formula, symmetry, case, functional, net magnetization [Bohr magnetons per atom]
(112̄0) Fe₃Co₂Ni₂ surface, #160, 6.2 Å film, DFT-PBEsol, 1.86